formula & case & theory & remark & average length of the stretching bonds [Å] \\
\hline
Si₀.₅Ge₀.₅(100), with OH on each dimer's Si and H on its Ge, on alternate sides of the row & band of the O-H stretch of OH bonded to Si (3 modes per cell) at the reacting site before the step O-H* + MoO2Cl2 → O-MoO2Cl* + HCl, 1.2 nm² cell & rev-vdW-DF2 & one random arrangement of the alloy & 0.973 \\